DFT results

Q: What does r²SCAN+rVV10//rev-vdW-DF2 give for CH3C/Rh(100) (surface cell area 1.16 nm²) (remark: the surface itself rearranges; a forced packing, past saturation)?
A: The adlayer formation energy per adsorbate at 13.8/nm², with gaseous CH4 and H2 as reference states is 2.99 eV.

Q: What does optB88-vdW on rev-vdW-DF2 geometries give for an ordered monolayer of the thiol C6H5F9S (R-SH → RS* + ½ H2, R = 1H,1H,2H,2H-perfluorohexyl) on adsorbate-free Cu(100) surface (remark: not checked against measurements; without the metal adatoms that real thiolates bind; a small difference, which magnifies errors)?
A: The energy change per molecule added on taking the packing density from 2.25 to 2.63 per nm² (negative if energy is released) is -1.8 eV and the energy change per molecule added on taking the packing density from 2.63 to 3.16 per nm² (negative if energy is released) is -2.0 eV.

Task: estimate the r²SCAN+rVV10//rev-vdW-DF2 result for the reaction 2 HfSi(s) + SiH2Cl2(g) → 3/2 HfSi2(s) + 1/2 HfCl4(g) + H2(g) (remark: this method missed its lab check, putting depositions too far uphill).
Answer: electronic reaction energy ΔEr -0.57 eV, ΔG at 200 °C with each gas at 1 bar -0.84 eV, ΔG at 300 °C with each gas at 1 bar -0.89 eV and ΔG at 400 °C with each gas at 1 bar -0.94 eV

Q: What does ωB97M-V/SMD//B3LYP-D4 give for the HF2⁻ + NH4⁺ cleavage of SiH3-H at its Si-H bond in water (associative mechanism, 3 additional explicit waters, preformed etchant complex at 1 mol/L) (remark: this method missed its lab check; the change with temperature is unreliable)?
A: The ΔG‡ at 80 °C (maximum rise in G from the reactants or any prior minimum) is 79.4 kJ/mol and the decadic logarithm of the Eyring–Polanyi rate per bond in s⁻¹ at 80 °C with the pre-formed etchant complex at 1 mol dm⁻³ is 1.1.